Computed values

With r²SCAN + Landauer transport, we obtain for N at the Σ11 (113)[1-10] symmetric tilt grain boundary in fcc Ir (at interstitial sites, 8.16 atoms nm⁻² of solute) (remark: this method missed its lab check on pure metals' clean boundaries; may not be converged) a specific resistance added to the clean boundary's of 0.243 fΩ m², a specific resistance of 0.527 fΩ m², a mean electron reflection probability of 51.8 % and a Landauer conductance per area of 0.9819 ×10¹⁵ S/m².
With PBEsol + Landauer transport, we obtain for interstitial N at the Σ3 (111)[1-10] symmetric tilt grain boundary in CsCl-type NiAl (7.04 solute atoms per nm²) (remark: the same calculation in r2SCAN missed its lab check on pure metals' clean boundaries; may not be converged) a specific resistance added to the clean boundary's of 0.305 fΩ m², a specific resistance of 0.984 fΩ m², a mean electron reflection probability of 51.6 % and a Landauer conductance per area of 0.5239 ×10¹⁵ S/m².